{"formula": "molybdenum rhenium sulfide (Mo₃ReS₈)", "sg": "No. 44", "case": "+3.6% shear strain between [001] and [010]", "xc": "GFN1-xTB (tight binding)", "electronic DOS in a window of about ±0.4 eV centered on the Fermi energy [states/eV per atom]": 0.240}
{"formula": "Y₃Al₂ intermetallic", "sg": "No. 136", "xc": "DFT-PBEsol", "electronic DOS in a window of about ±0.4 eV centered on the Fermi energy [states/eV per atom]": 1.198}
{"formula": "TaW2Mo", "sg": "C2/m", "case": "C2/m order with 67% unlike pairs", "xc": "DFT (LDA)", "remark": "doubtful", "electronic DOS in a window of about ±0.4 eV centered on the Fermi energy [states/eV per atom]": 0.450}
{"formula": "hafnium titanium nitride (HfTiN)", "sg": "No. 6", "xc": "DFT-PBEsol", "electronic DOS in a window of about ±0.4 eV centered on the Fermi energy [states/eV per atom]": 0.482}
{"formula": "Ir3Ge7-type Mo₃Sb₇", "xc": "PW91", "remark": "doubtful", "electronic DOS in a window of about ±0.4 eV centered on the Fermi energy [states/eV per atom]": 0.723}
{"formula": "HfNbCo2Si2", "sg": "Pmc21", "xc": "TPSS", "electronic DOS in a window of about ±0.4 eV centered on the Fermi energy [states/eV per atom]": 0.609}
{"formula": "Ga₃InAl₂N₃As₃", "sg": "No. 157", "case": "on the lattice of Al2InGa3N3P3", "xc": "DFT-r2SCAN", "electronic DOS in a window of about ±0.4 eV centered on the Fermi energy [states/eV per atom]": 0.128}
{"formula": "platinum cobalt silicide (Pt₃CoSi₄)", "sg": "No. 11", "xc": "TPSS", "electronic DOS in a window of about ±0.4 eV centered on the Fermi energy [states/eV per atom]": 0.250}
{"formula": "Ti6AlSiC4", "sg": "P-6m2", "case": "+1% biaxial strain in the (0001) plane", "xc": "DFT (LDA)", "remark": "doubtful: the average over energy may be far from the value at the Fermi level itself, and can even change the other way", "electronic DOS in a window of about ±0.4 eV centered on the Fermi energy [states/eV per atom]": 0.320}
{"formula": "tantalum vanadium sulfide (TaVS₅)", "sg": "No. 12", "xc": "DFT-PBE", "electronic DOS in a window of about ±0.4 eV centered on the Fermi energy [states/eV per atom]": 0.547}
{"formula": "RuCo2NiSi8", "sg": "Cm", "case": "+1.5% shear strain between [010] and [001]", "xc": "DFT-PBE", "electronic DOS in a window of about ±0.4 eV centered on the Fermi energy [states/eV per atom]": 0.365, "E_strain [meV per atom]": 0.623, "shear stress σs [GPa]": 0.950}
{"formula": "Ca₃Au₈ intermetallic", "sg": "No. 229", "xc": "DFT (LDA)", "electronic DOS in a window of about ±0.4 eV centered on the Fermi energy [states/eV per atom]": 0.414}
{"formula": "Ti3Mo3C2N4", "sg": "P-3m1", "xc": "r²SCAN+D3(BJ)-ATM", "electronic DOS in a window of about ±0.4 eV centered on the Fermi energy [states/eV per atom]": 0.429}
{"formula": "RbAgF3", "sg": "Pm-3m", "case": "started as Cmmm", "xc": "PBE+D3(BJ)", "electronic DOS in a window of about ±0.4 eV centered on the Fermi energy [states/eV per atom]": 0.259}
{"formula": "LiNbS2", "sg": "P3m1", "xc": "DFT-PBE", "electronic DOS in a window of about ±0.4 eV centered on the Fermi energy [states/eV per atom]": 0.336}
{"formula": "ruthenium cobalt silicide (RuCo₃Si₈)", "sg": "No. 12", "case": "at 1.5 GPa", "xc": "DFT-PBE", "electronic DOS in a window of about ±0.4 eV centered on the Fermi energy [states/eV per atom]": 0.429}